Computed values

Q: What does HSE06 hybrid DFT give for H(O) in rutile O2Sn (in the q = +1 charge state)?
A: The d_H–Sn (2 nearest Sn) is 2.11 angstrom, the stretching force constant between hydrogen and each of its 2 nearest tin atoms is -0.6 eV/Å², the H–Sn distance (3rd nearest Sn atom) is 2.20 angstrom, the spring constant for stretching between hydrogen and the 3rd closest tin atom is -1.2 eV/Å², the d(H–O) to the closest O atom is 2.53 angstrom and the H–O stretching force constant for the nearest O atom is 2.6 eV/Å².